Computed values

Calculations on In<sub>2</sub>Sb<sub>2</sub>SeTe<sub>5</sub> (Cm, No. 8) with GGA-PBEsol yield a ⟨d<sub>NN</sub>⟩ (In site, 6-fold coordination) of 3.004 Å.
Calculations on RbWN<sub>2</sub>F (P4/mmm, No. 123) with GGA-PBEsol yield a cell volume per atom of 13.4 A^3/atom.
With PBE+D3(BJ), we obtain for ZnHgI<sub>4</sub> (P-4m2, No. 115) (ε_[100] = -0.8%, uniaxial) a length of lattice vector c of 12.59 Å, a crystal density of 5.692 g/cm3, a mean nearest-neighbour (NN) spacing of 2.733 Å, a shortest I–neighbor distance in the first coordination shell of 2.642 Å, a first-shell I bond distance (max.) of 2.822 Å and an avg. transverse strain ε<sub>T</sub> of 0.227 %.
Calculations on copper indium oxide (CuInO<sub>2</sub>) (P4mm, No. 99) with DFT-LDA yield a density of states N(E) averaged over approximately E<sub>F</sub> ± 0.2 eV of 0.281 states/eV per atom and a mean Fermi speed of 5.804 10⁵ m/s.